Simulation summary

When Hg2Zn6S7Se (P3m1, no. 156) is calculated with SCAN+rVV10, the conduction-band effective mass is 0.14 m_0.
When K2CdGeO4 (I-4, no. 82) is calculated with rMGGAC, the conduction-band effective mass is 0.42 m_0.
When CsPbCoH6 (Cm, no. 8) is calculated with MGGAC (remark: doubtful), the conduction-band effective mass is 1.04 m_0.
When Al4GaNP4 (Imm2, no. 44) (+1% [001] uniaxial strain) is calculated with LDA, the conduction-band effective mass is 0.20 m_0.
When C14H14Br2N2OZn (P-1, no. 2) is calculated with r²SCAN+D3(BJ)-ATM (remark: doubtful), the conduction-band effective mass is 6.22 m_0.
When Rb2Ag2HfSe4 (C222, no. 21) is calculated with PBEsol, the conduction-band effective mass is 0.30 m_0.
When C6H11NO2 (Pna2_1, no. 33) is calculated with r2SCAN, the conduction-band effective mass is 1.84 m_0.
When Sr2CaI6 (C2/m, no. 12) is calculated with r²SCAN+D3(BJ) (remark: doubtful), the conduction-band effective mass is 0.62 m_0.